{"compound": "V5Mo2", "space_group": "I4/mmm, No. 139", "method": "DFT-PBEsol", "near-Fermi-level density of states (DOS, window half-width ≈ 0.2 eV) [states/eV per atom]": 1.204, "isotropic shear modulus μ (Hill approximation) [GPa]": 61.31, "Hill-averaged Young's modulus [GPa]": 168.2, "single-crystal elastic constant C11 [GPa]": 364.9, "single-crystal elastic constant C12 [GPa]": 133.1, "single-crystal elastic constant C13 [GPa]": 159.6}
{"compound": "Heusler TiCo2Al", "system": "uniaxial [001] strain of +2%", "experiment": "unstrained TiCo2Al (L2_1, Fm-3m): saturation moment per atom = 0.177 μB", "method": "DFT-r2SCAN", "magnetization M [μB per atom]": 0.25}
{"compound": "Al2RuCu2", "space_group": "I4/mmm, No. 139", "method": "DFT-r2SCAN", "cell volume per atom [A^3/atom]": 12.7}
{"compound": "CaFeOTe", "space_group": "P21/m, No. 11", "system": "+1% isotropic strain within the (001) plane", "method": "DFT-HSE06", "magnetization M [μB per atom]": 0.00}